DFT results

crystal; symmetry; case; method; remark; result
CuSn; P21/m, No. 11; -; PET-OMat-S (machine-learned potential); without LO-TO splitting; top optical phonon 179 cm-1
Mg2Hg2ZnS5; R3m, No. 160; -0.75% isotropic strain within the (11-20) plane; MACE-MPA-0 (machine-learned potential); -; "energy relative to the unstrained cell 0.748 meV/atom; mean in-plane stress, positive in tension -0.661 GPa"
GdRu2; Fd-3m, No. 227; keeping the GdFe2 lattice; DFT (PBEsol); -; calculated band gap 0.00 eV
MgY3C; Pm-3m, No. 221; -; PET-OMAD-S (machine-learned potential); -; "shear modulus (Hill average) 45.63 GPa; Young's modulus (Hill average) 111.5 GPa; elastic constant C11 137.5 GPa; elastic constant C12 31.56 GPa; elastic constant C44 41.28 GPa; Poisson's ratio (Hill average) 0.222"
CrPt; P4/mmm, No. 123; -; PBEsol+SOC; "not the ground state; doubtful"; net moment 0.43 μB/atom
TiNiP; P-6m2; -; PET-OMat-S (machine-learned potential); without LO-TO splitting; top optical phonon 460 cm-1
B11 AgTi; -; -; DFT (PBEsol); -; "resistivity from phonons at 300 K (in the basal plane) 10.17 μΩ cm; resistivity from phonons at 300 K (along c) 16.83 μΩ cm; electron-phonon coupling constant λ 0.192; electrons' mean free path at 300 K 16.79 nm"
ThCr2Si2-type SrCo2Si2; I4/mmm; -; r2SCAN meta-GGA; without LO-TO splitting; top optical phonon 401 cm-1